First-principles data

PbSn<sub>3</sub>Te<sub>2</sub>Se<sub>2</sub> (Cmmm, orthorhombic) / LDA (remark: doubtful: it includes the strain energy of another functional's geometry) / enthalpy of mixing ΔH<sub>mix</sub> from the Cmmm end members PbSn<sub>3</sub>Te<sub>4</sub> and PbSn<sub>3</sub>Se<sub>4</sub>: 41.69 meV/atom